Computed values

HSE06 hybrid DFT gives the (1 0 0) potassium tetrachlorocobaltate surface (space group P2_1/c) (K termination above Cl, from the bulk band edges) a CBM depth below vacuum of 1.82 eV.

r2SCAN meta-GGA gives the (1 0 0) potassium triniobate surface (space group Cmcm) (KNb3O8 termination above KNb3O8) a displacement of surface potassium atoms away from the middle of the slab of -0.26 Å and a displacement of surface niobium atoms away from the middle of the slab of 0.00 Å.

r2SCAN meta-GGA predicts that the (11-20) surface of CdGaPS (space group R3m) (ending in CdGaPS over CdGaPS, from the bulk band edges) has an ionization energy of 5.75 eV.

r²SCAN+rVV10 with HSE06 band edges predicts that Br on I's site in TaTe4I (space group P-1) (in equilibrium with the phases into which the crystal would decompose) has an E_form at the VBM (q = 0) of 0.29 eV and an E_form at the VBM (q = -2) of 1.84 eV.

r²SCAN+rVV10 with HSE06 band edges gives interstitial H in Nb2Se9 (space group P-1) a zero-phonon line energy E_ZPL for capture of an electron by the defect with charge 0 of 0.89 eV, a relaxation energy for electron capture in charge state 0 of 0.21 eV, an average phonon energy for electron capture in charge state 0 of 64 meV, a classical activation energy for non-radiative electron capture by a centre of charge 0 of 0.54 eV, an emission peak energy for radiative electron capture in charge state 0 of 0.68 eV and a luminescence band width at 300 K for capture of an electron by the defect with charge 0 of 0.30 eV.

HSE06 hybrid DFT predicts that the (10-11) surface of BaMgNiF6 (space group P-31c) (ending in F over F and Mg, from the bulk band edges) has a CBM depth below vacuum of 1.47 eV.

PBE0 gives the complex formed by Zr incorporated on the Al sublattice and Hf incorporated on the Al sublattice in wurtzite aluminum nitride a binding energy (> 0 is attractive) for (Hf_{Al}-Zr_{Al})^{••} from Hf_{Al}^{•} + Zr_{Al}^{•} of -0.55 eV, a binding energy (> 0 is attractive) for (Hf_{Al}-Zr_{Al})^{•} from Hf_{Al}^{•} + Zr_{Al}^{×} of 0.51 eV, a binding energy (> 0 is attractive) for (Hf_{Al}-Zr_{Al})^{×} from Hf_{Al}^{×} + Zr_{Al}^{×} of 1.25 eV and a binding energy (> 0 is attractive) for (Hf_{Al}-Zr_{Al})′ from Hf_{Al}^{×} + Zr_{Al}′ of 1.57 eV.

r²SCAN+rVV10 predicts that TiNbTe4 (space group P2/m) has an interlayer distance in the bulk crystal of 6.76 Å and a shortest interatomic distance between layers of 3.89 Å.